Relaxed structures from a DFT study of Al on Si's site at the Si core of the 90° Shockley partial in SiC (F-43m)

They can include metastable forms and reference structures, such as a clean host or a free molecule. Learned potentials proposed many of the starting structures, and made any amorphous part.

The defect in the dipole's cell (AlC288Si287, charge +2, net moment 1 μB), relaxed in r2SCAN:
576
Lattice="15.0888 -15.1411 0.0158 16.9147 15.1411 -0.0209 0 0 12.3218" pbc="T T T"
C 15.716 -12.928 0.013
Si 17.46 -12.281 0.016
C 12.056 -10.42 0.013
C 17.397 -10.396 0.011
Si 13.837 -9.783 0.012
C 8.443 -7.889 0.019
C 13.824 -7.887 0.007
Si 10.242 -7.255 0.007
Si 15.608 -7.257 0.006
C 20.927 -5.375 0.004
Si 22.701 -4.781 0.02
Si 6.612 -4.7 0.015
C 22.754 -2.898 0.02
C 27.851 -2.917 0.006
C 6.557 -2.795 0.012
Si 2.889 -2.198 0.015
C 2.643 -0.308 0.036
Si 0.822 0.323 0.006
Si 6.089 0.397 0.014
C 27.271 2.154 0.006
Si 29.047 2.824 -0.004
C 18.147 4.733 -0.003
C 23.547 4.678 0.028
C 12.844 4.751 -0.002
Si 25.351 5.322 0.006
Si 14.622 5.374 -0.003
Si 19.949 5.354 0.003
C 9.341 7.245 -0.004
C 14.631 7.249 0.002
C 19.968 7.253 0.002
Si 11.105 7.857 0.017
Si 16.4 7.886 -0.003
Si 21.759 7.884 0.008
C 11.084 9.716 0.045
C 16.367 9.773 -0.005
C 21.741 9.792 -0.001
Si 12.831 10.356 0.004
Si 18.134 10.408 -0.006
C 18.045 12.299 -0.013
Si 14.477 12.906 -0.017
Si 23.544 2.752 0.064
Si 24.526 -2.322 0.168
C 25.059 -0.5 0.605
C 26.594 -0.495 1.316
C 13.058 -12.939 1.548
C 20.032 -10.36 1.536
C 11.131 -7.895 1.55
C 16.492 -7.885 1.546
C 21.775 -7.871 1.539
Si 12.93 -7.264 1.548
Si 23.546 -7.285 1.548
Si 18.261 -7.247 1.544
C 12.966 -5.358 1.545
C 18.292 -5.367 1.541
Si 9.365 -4.687 1.52
Si 14.772 -4.737 1.542
Si 20.067 -4.749 1.543
C 20.148 -2.866 1.535
C 9.404 -2.755 1.471
C 14.873 -2.841 1.539
Si 21.925 -2.27 1.55
Si 11.29 -2.192 1.512
Si 16.694 -2.209 1.533
C 22.169 -0.381 1.485
C 11.586 -0.29 1.526
C 16.923 -0.32 1.517
Si 13.46 0.35 1.528
Si 18.757 0.312 1.492
Si 30.182 0.31 1.513
Al 8.467 0.496 1.466
C 3.268 2.232 1.539
C 13.615 2.223 1.53
C 18.951 2.199 1.523
C 8.412 2.396 1.514
Si 20.792 2.803 1.53
Si 4.981 2.918 1.527
Si 10.162 2.937 1.549
Si 15.416 2.854 1.532
C 15.484 4.735 1.536
C 20.842 4.707 1.541
C 26.244 4.66 1.54
C 10.216 4.785 1.534
Si 6.693 5.419 1.514
Si 11.98 5.383 1.544
Si 17.271 5.369 1.536
C 17.289 7.259 1.538
Si 13.748 7.874 1.545
Si 19.073 7.89 1.54
C 13.717 9.749 1.546
C 19.048 9.789 1.536
Si 15.467 10.395 1.536
Si 20.83 10.428 1.538
C 15.38 12.28 1.524
Si 17.119 12.929 1.525
C 16.905 14.82 1.522
Si 14.817 -12.297 1.553
C 14.741 -10.409 1.551
Si 11.132 -9.814 1.554
Si 16.505 -9.771 1.55
Si 7.544 -7.245 1.562
C 23.544 -5.441 1.556
C 7.551 -5.308 1.553
Si 25.294 -4.835 1.623
C 3.846 -2.808 1.56
Si 26.969 -2.329 1.554
Si 5.635 -2.155 1.574
C 5.397 -0.252 1.611
Si 3.495 0.354 1.564
Si 26.27 2.721 1.552
Si 22.652 5.322 1.567
C 11.987 7.241 1.553
C 22.667 7.247 1.55
C 25.266 -2.994 1.713
C 24.383 2.105 1.655
Si 23.92 0.231 1.867
C 19.539 -0.335 3.049
C 29.287 -0.338 3.012
Si 21.338 0.269 3.014
Si 27.406 0.262 2.963
Si 7.56 2.996 3.047
C 15.722 -12.928 3.092
Si 17.465 -12.282 3.098
C 12.053 -10.428 3.09
C 17.397 -10.401 3.091
Si 13.835 -9.788 3.089
Si 19.147 -9.752 3.086
C 8.442 -7.893 3.099
C 13.824 -7.891 3.086
C 19.132 -7.883 3.084
Si 15.608 -7.26 3.085
Si 20.893 -7.264 3.082
Si 10.237 -7.248 3.088
C 15.645 -5.368 3.081
C 20.903 -5.41 3.083
C 10.257 -5.318 3.078
Si 22.67 -4.841 3.089
Si 6.655 -4.657 3.1
Si 12.077 -4.718 3.082
Si 17.432 -4.736 3.08
C 22.676 -3.017 3.086
C 27.854 -2.903 3.101
C 12.149 -2.805 3.078
C 17.531 -2.848 3.073
C 6.658 -2.682 3.105
Si 2.881 -2.2 3.093
Si 14.01 -2.206 3.076
Si 19.325 -2.223 3.072
Si 8.601 -2.147 3.067
C 2.656 -0.306 3.092
C 9.113 -0.342 3.077
C 14.239 -0.314 3.075
Si 0.835 0.324 3.074
Si 16.087 0.326 3.063
Si 10.825 0.356 3.107
C 10.999 2.234 3.068
C 16.266 2.21 3.067
C 21.653 2.155 3.093
C 27.246 2.16 3.065
C 5.817 2.365 3.086
Si 18.08 2.841 3.066
Si 29.035 2.814 3.062
Si 12.775 2.863 3.076
C 12.839 4.735 3.08
C 18.151 4.733 3.074
C 23.544 4.677 3.128
C 7.568 4.834 3.064
Si 25.352 5.318 3.088
Si 9.337 5.411 3.073
Si 14.615 5.367 3.079
Si 19.954 5.355 3.08
C 14.628 7.244 3.082
C 9.339 7.258 3.08
C 19.976 7.262 3.079
Si 11.108 7.853 3.099
Si 16.398 7.884 3.079
Si 21.771 7.897 3.086
C 11.094 9.701 3.127
C 16.365 9.771 3.076
C 21.766 9.824 3.079
Si 12.831 10.36 3.092
Si 18.13 10.406 3.074
C 18.04 12.297 3.066
Si 14.472 12.915 3.056
Si 6.013 0.527 3.228
Si 23.532 2.753 3.184
Si 24.359 -2.346 3.265
C 23.843 -0.513 3.729
Si 8.121 0.522 4.327
C 22.302 -0.501 4.401
C 26.738 -0.382 4.547
C 13.043 -12.942 4.624
Si 14.81 -12.303 4.63
C 14.736 -10.413 4.631
C 20.027 -10.353 4.64
Si 11.151 -9.792 4.631
Si 16.502 -9.774 4.63
C 11.142 -7.883 4.626
C 16.489 -7.888 4.626
C 21.774 -7.865 4.627
Si 12.935 -7.257 4.624
Si 18.257 -7.251 4.623
Si 23.546 -7.274 4.637
Si 7.543 -7.248 4.64
C 12.97 -5.356 4.617
C 18.287 -5.373 4.621
C 23.546 -5.424 4.642
C 7.552 -5.315 4.639
Si 20.06 -4.762 4.621
Si 9.368 -4.697 4.638
Si 14.774 -4.736 4.618
C 20.134 -2.889 4.616
C 3.821 -2.831 4.629
C 9.409 -2.775 4.648
C 14.875 -2.841 4.611
Si 21.907 -2.327 4.608
Si 26.964 -2.272 4.631
Si 5.589 -2.161 4.637
Si 11.291 -2.178 4.645
Si 16.693 -2.207 4.611
C 16.914 -0.319 4.603
Si 13.442 0.343 4.633
Si 18.733 0.316 4.592
Si 30.16 0.307 4.571
C 3.257 2.231 4.631
C 13.625 2.22 4.613
C 18.938 2.204 4.61
C 8.426 2.333 4.573
Si 20.772 2.818 4.617
Si 26.341 2.801 4.637
Si 4.969 2.926 4.634
Si 10.179 2.921 4.597
Si 15.419 2.852 4.611
C 15.487 4.734 4.616
C 20.835 4.717 4.625
C 26.28 4.705 4.623
C 10.21 4.774 4.608
Si 22.645 5.334 4.649
Si 6.689 5.425 4.607
Si 11.98 5.379 4.622
Si 17.273 5.367 4.616
C 11.986 7.238 4.635
C 17.289 7.255 4.618
C 22.663 7.253 4.632
Si 13.749 7.871 4.624
Si 19.071 7.885 4.619
C 13.72 9.742 4.626
C 19.042 9.78 4.615
Si 15.467 10.397 4.615
Si 20.82 10.416 4.617
C 15.378 12.286 4.602
Si 17.119 12.93 4.604
C 16.903 14.822 4.586
Si 25.303 -4.822 4.681
C 25.281 -2.973 4.738
C 5.207 -0.285 4.697
C 11.589 -0.28 4.671
Si 3.433 0.343 4.656
C 24.557 2.139 4.74
Si 24.991 0.257 4.952
C 7.863 -0.291 6.032
Si 21.511 0.26 6.042
Si 8.336 -2.171 6.119
Si 19.335 -2.219 6.147
C 14.285 -0.318 6.149
C 19.623 -0.336 6.093
C 29.37 -0.341 6.127
Si 16.091 0.324 6.142
Si 27.572 0.261 6.081
C 21.685 2.157 6.134
C 11.047 2.337 6.15
Si 18.077 2.844 6.149
Si 7.577 2.955 6.117
C 7.574 4.801 6.138
Si 9.339 5.4 6.148
C 18.04 12.297 6.148
Si 14.477 12.906 6.144
C 15.712 -12.929 6.174
Si 17.455 -12.281 6.179
C 12.056 -10.422 6.173
C 17.394 -10.396 6.173
Si 13.837 -9.784 6.172
Si 19.141 -9.733 6.169
C 8.444 -7.891 6.18
C 13.824 -7.888 6.167
C 19.135 -7.863 6.166
Si 10.244 -7.26 6.17
Si 15.608 -7.257 6.166
Si 20.902 -7.241 6.165
C 15.644 -5.365 6.161
C 20.926 -5.372 6.166
C 10.277 -5.348 6.16
Si 22.701 -4.781 6.181
Si 6.605 -4.708 6.177
Si 12.091 -4.732 6.16
Si 17.432 -4.734 6.159
C 22.754 -2.897 6.181
C 27.851 -2.917 6.167
C 6.537 -2.805 6.176
C 12.193 -2.833 6.154
C 17.533 -2.843 6.152
Si 2.883 -2.2 6.177
Si 14.032 -2.208 6.154
C 2.633 -0.31 6.197
Si 0.818 0.322 6.167
Si 6.044 0.383 6.21
Si 10.96 0.507 6.233
C 16.268 2.211 6.151
C 27.271 2.154 6.166
C 5.871 2.265 6.159
Si 23.543 2.752 6.224
Si 29.047 2.824 6.156
Si 12.821 2.903 6.152
C 18.149 4.733 6.157
C 23.547 4.678 6.189
C 12.857 4.761 6.161
Si 25.351 5.321 6.167
Si 14.627 5.38 6.158
Si 19.949 5.353 6.163
C 9.339 7.247 6.157
C 14.634 7.254 6.163
C 19.967 7.252 6.162
Si 11.104 7.858 6.178
Si 16.402 7.888 6.159
Si 21.757 7.881 6.169
C 11.084 9.717 6.206
C 16.367 9.774 6.156
C 21.736 9.787 6.16
Si 12.831 10.357 6.164
Si 18.132 10.407 6.155
Si 24.526 -2.322 6.329
C 25.059 -0.5 6.766
Si 8.745 0.525 7.416
C 26.595 -0.495 7.477
C 9.415 -2.75 7.624
C 22.168 -0.38 7.645
C 8.438 2.326 7.647
C 13.057 -12.939 7.71
Si 14.816 -12.298 7.715
C 14.74 -10.409 7.712
C 20.028 -10.36 7.697
Si 11.133 -9.816 7.715
Si 16.504 -9.771 7.712
C 11.133 -7.899 7.711
C 16.491 -7.884 7.707
C 21.773 -7.872 7.7
Si 12.931 -7.266 7.708
Si 23.544 -7.285 7.71
Si 7.546 -7.245 7.722
Si 18.259 -7.246 7.706
C 12.969 -5.362 7.704
C 18.29 -5.365 7.702
C 23.543 -5.441 7.717
C 7.554 -5.307 7.712
Si 9.37 -4.687 7.676
Si 14.774 -4.738 7.702
Si 20.066 -4.747 7.704
C 20.146 -2.864 7.696
C 3.835 -2.815 7.722
C 14.878 -2.841 7.698
Si 21.924 -2.269 7.711
Si 26.969 -2.329 7.715
Si 5.616 -2.153 7.737
Si 11.324 -2.181 7.674
Si 16.698 -2.207 7.692
C 11.71 -0.302 7.711
C 16.931 -0.319 7.675
Si 3.479 0.348 7.733
Si 13.495 0.34 7.689
Si 18.761 0.313 7.652
Si 30.181 0.309 7.675
C 3.261 2.23 7.701
C 13.635 2.221 7.691
C 18.953 2.2 7.684
Si 26.27 2.721 7.713
Si 20.793 2.804 7.691
Si 4.973 2.917 7.689
Si 15.424 2.855 7.692
Si 10.195 2.956 7.69
C 15.49 4.737 7.698
C 20.843 4.708 7.702
C 26.244 4.659 7.701
C 10.214 4.795 7.697
Si 22.653 5.323 7.728
Si 6.688 5.418 7.674
Si 11.986 5.387 7.701
Si 17.274 5.37 7.698
C 11.987 7.244 7.714
C 22.667 7.248 7.711
C 17.29 7.259 7.7
Si 13.749 7.876 7.705
Si 19.073 7.889 7.701
C 13.717 9.75 7.708
C 19.046 9.786 7.698
Si 15.467 10.395 7.697
Si 20.825 10.425 7.699
C 15.379 12.28 7.686
Si 17.117 12.928 7.687
C 16.903 14.82 7.684
Si 25.294 -4.834 7.784
C 5.342 -0.26 7.786
C 24.382 2.105 7.816
C 25.266 -2.994 7.874
Si 23.92 0.231 8.027
C 9.119 -0.286 9.075
Si 27.406 0.262 9.124
Si 19.145 -9.752 9.247
C 13.825 -7.892 9.248
C 19.13 -7.883 9.245
Si 15.607 -7.259 9.247
Si 20.892 -7.263 9.242
Si 10.239 -7.249 9.247
C 15.645 -5.367 9.242
C 20.902 -5.409 9.244
C 10.262 -5.319 9.234
Si 12.084 -4.724 9.24
Si 17.431 -4.735 9.241
C 22.676 -3.016 9.247
C 12.167 -2.817 9.238
C 17.531 -2.846 9.236
Si 14.025 -2.207 9.236
Si 19.325 -2.221 9.234
Si 8.604 -2.127 9.196
C 14.283 -0.316 9.239
C 19.539 -0.333 9.212
C 29.287 -0.339 9.174
Si 0.832 0.323 9.24
Si 16.108 0.326 9.227
Si 21.339 0.269 9.176
Si 10.872 0.357 9.223
C 11.011 2.238 9.217
C 16.274 2.211 9.231
C 27.246 2.159 9.226
C 5.82 2.357 9.236
Si 18.085 2.843 9.228
Si 29.035 2.813 9.224
Si 12.787 2.865 9.227
Si 7.561 2.975 9.195
C 12.842 4.737 9.239
C 18.154 4.735 9.236
C 7.574 4.817 9.207
Si 25.352 5.318 9.249
Si 9.337 5.412 9.232
Si 14.618 5.368 9.237
Si 19.956 5.357 9.241
C 14.629 7.245 9.243
C 9.338 7.257 9.241
C 19.977 7.263 9.24
Si 16.398 7.884 9.239
Si 21.773 7.899 9.247
C 16.365 9.77 9.237
C 21.768 9.826 9.239
Si 18.13 10.405 9.236
C 18.038 12.296 9.229
Si 14.471 12.915 9.217
C 15.72 -12.928 9.255
Si 17.463 -12.283 9.26
C 12.053 -10.429 9.253
C 17.396 -10.401 9.252
Si 13.834 -9.788 9.251
C 8.443 -7.892 9.259
Si 22.67 -4.841 9.25
Si 6.658 -4.652 9.258
C 27.854 -2.903 9.262
C 6.661 -2.673 9.258
Si 2.878 -2.201 9.256
C 2.647 -0.308 9.263
C 21.653 2.156 9.254
Si 23.532 2.754 9.346
C 23.544 4.677 9.29
Si 11.108 7.853 9.26
C 11.093 9.701 9.288
Si 12.83 10.36 9.253
Si 24.358 -2.346 9.426
Si 6.026 0.513 9.368
C 23.843 -0.513 9.89
Si 8.14 0.53 10.409
C 22.302 -0.501 10.562
C 26.738 -0.382 10.708
Si 30.159 0.307 10.734
C 8.424 2.339 10.715
Si 10.168 2.918 10.736
C 13.043 -12.942 10.786
Si 14.81 -12.303 10.793
C 14.736 -10.412 10.793
C 20.029 -10.356 10.796
Si 11.151 -9.791 10.793
Si 16.502 -9.774 10.792
C 11.142 -7.882 10.787
C 16.489 -7.888 10.788
C 21.776 -7.869 10.782
Si 12.936 -7.258 10.787
Si 18.257 -7.251 10.785
Si 23.546 -7.275 10.798
Si 7.545 -7.244 10.8
C 12.971 -5.357 10.781
C 18.286 -5.373 10.783
C 23.546 -5.425 10.803
C 7.556 -5.308 10.797
Si 20.06 -4.762 10.782
Si 25.303 -4.823 10.842
Si 9.372 -4.689 10.785
Si 14.775 -4.737 10.781
C 20.134 -2.889 10.778
C 3.828 -2.828 10.789
C 9.423 -2.758 10.779
C 14.878 -2.841 10.777
Si 21.907 -2.327 10.769
Si 26.964 -2.273 10.792
Si 5.6 -2.156 10.797
Si 11.303 -2.197 10.791
Si 16.696 -2.207 10.775
C 11.606 -0.299 10.788
C 16.92 -0.319 10.773
Si 3.444 0.343 10.817
Si 13.477 0.344 10.775
Si 18.737 0.317 10.758
C 3.262 2.231 10.79
C 13.621 2.22 10.774
C 18.939 2.205 10.773
Si 20.773 2.819 10.779
Si 26.341 2.801 10.799
Si 4.976 2.923 10.786
Si 15.421 2.853 10.771
C 15.486 4.734 10.777
C 20.836 4.719 10.786
C 26.28 4.705 10.784
C 10.211 4.771 10.766
Si 22.646 5.335 10.81
Si 6.693 5.419 10.76
Si 11.977 5.378 10.778
Si 17.274 5.367 10.777
C 11.986 7.236 10.796
C 17.289 7.256 10.779
C 22.665 7.255 10.792
Si 13.748 7.87 10.784
Si 19.072 7.886 10.78
C 13.72 9.741 10.787
C 19.044 9.781 10.775
Si 15.467 10.396 10.776
Si 20.823 10.419 10.777
C 15.378 12.285 10.764
Si 17.119 12.93 10.766
C 16.902 14.822 10.75
C 25.281 -2.973 10.899
C 5.222 -0.282 10.856
C 24.557 2.139 10.901
Si 24.99 0.257 11.113
C 8.022 -0.295 12.092
Si 21.512 0.26 12.205
Si 27.571 0.261 12.243
Si 19.145 -9.735 12.328
C 19.137 -7.865 12.326
Si 20.905 -7.245 12.324
C 15.644 -5.365 12.324
C 10.273 -5.339 12.318
Si 12.089 -4.732 12.322
Si 17.432 -4.735 12.322
C 12.186 -2.829 12.317
C 17.534 -2.844 12.316
Si 8.364 -2.159 12.259
Si 14.028 -2.211 12.318
Si 19.336 -2.22 12.309
C 14.266 -0.317 12.316
C 19.625 -0.337 12.258
C 29.369 -0.342 12.289
Si 16.087 0.324 12.308
Si 11.052 0.499 12.305
C 16.263 2.21 12.314
C 21.685 2.157 12.296
C 5.879 2.271 12.313
C 11.002 2.301 12.305
Si 18.076 2.844 12.312
Si 12.807 2.895 12.312
Si 7.585 2.961 12.284
C 7.574 4.808 12.29
Si 9.339 5.397 12.309
